According to transition-state theory on optB88-vdW//r²SCAN+rVV10, dichlorobis(cyclopentadienyl)hafnium adsorbed on a full inhibitor layer of (dimethylamino)trimethylsilane (bound by SiMe3(NMe2) + H* → SiC3H9* + C2H7N; 2.8 per nm²), less one molecule per cell, on a-SiO2 slab with 4.1 surface OH per nm² (10 Pa gas pressure, 1.45 nm² cell) (remark: not checked against measurements; one patch of a glass that a learned potential made; the slab has a lower form; with estimated vibrations) has a log₁₀ of the equilibrium fractional surface coverage of the undissociated molecule at 250 °C, reactions excluded of -4.0.
At the transition-state theory on ωB97M-V//r²SCAN+rVV10 level, H2 adsorbed on a full inhibitor layer of aniline (bound by aniline + OH* → C6H6N* + H2O; 4.5 per nm²) on a-Al2O3 slab with 7.2 surface OH per nm² (10 Pa gas pressure, 1.11 nm² cell) (remark: r2SCAN+rVV10 missed its lab check on layers' densities and losses; one patch of a glass that a learned potential made; the slab has a lower form) shows a log₁₀ of the equilibrium fractional surface coverage of the undissociated molecule at 250 °C, reactions excluded of -8.7.
According to transition-state theory on optB88-vdW//r²SCAN+rVV10, H2 adsorbed on a full inhibitor layer of acetylacetone (enol) (bound by Hacac → C5H7O2* + ½ H2; 3.3 per nm²) on bare Mo(110) (1.54 nm² cell, gas at 10 Pa) (remark: r2SCAN+rVV10 missed its lab check on layers' densities and losses) has a log₁₀ of the equilibrium fractional surface coverage of the undissociated molecule at 250 °C, reactions excluded of -6.7.
At the transition-state theory on r²SCAN+rVV10 level, MoOF4 adsorbed on a-Ta2O5 slab with 4.7 surface OH per nm² (10 Pa gas pressure, 1.27 nm² cell) (remark: not checked against measurements; includes a surface proton's move; one patch of a glass that a learned potential made; the slab has a lower form) shows a log₁₀ of the equilibrium fractional surface coverage of the undissociated molecule at 250 °C, reactions excluded of 0.0.